DFT results

Sc on Al's site next to a vacancy of N in wurtzite AlN (P63mc) (charge 0, spin 1/2, about Cs symmetry, nucleus: N with 4 Al at 1.88 to 1.90 Å, 4.23 Å from the atom with the most spin, mean of 2 alike) was studied in r²SCAN on HSE06 geometries (remark: in a test radical the isotropic part was over 25% off the all-electron value), where its ¹⁴N isotropic hyperfine coupling constant equals 3.67 MHz and its ¹⁴N dipolar HFCC A_dip (A∥ = A_iso + 2A_dip) equals 0.54 MHz.
C on B's site next to C on N's site in h-BN (P63/mmc) (at the measured lattice, charge +1, spin 1/2, about C2v symmetry, nucleus: N with 3 B at 1.43 to 1.46 Å, 4.28 Å from the atom with the most spin) was studied in r²SCAN on HSE06 geometries (remark: in a test radical the isotropic part was over 25% off the all-electron value), where its ¹⁴N isotropic hyperfine coupling constant equals 1.83 MHz and its ¹⁴N dipolar HFCC A_dip (A∥ = A_iso + 2A_dip) equals 1.49 MHz.
The vacancy-scandium pair (V_N–Sc_Ga) in hexagonal GaN (charge -1, spin 1, about Cs symmetry, nucleus: N with 4 Ga at 1.94 to 2.00 Å, 3.14 Å from the atom with the most spin) was studied in DD-PBE0 on HSE06 geometries (remark: the ground state is unsure), where its ¹⁴N isotropic hyperfine coupling constant equals 20.7 MHz, its ¹⁴N dipolar HFCC A_dip (A∥ = A_iso + 2A_dip) equals 1.72 MHz, its ¹⁴N nuclear quadrupole coupling constant equals 0.34 MHz and its atomic spin population (Voronoi partitioning) equals 0.085 electrons.